First-principles data

| compound | symmetry | theory | calculated min. direct gap [eV] |
|---|---|---|---|
| C3H12GaN | #160 | r2SCAN+D3(BJ) | 6.195 |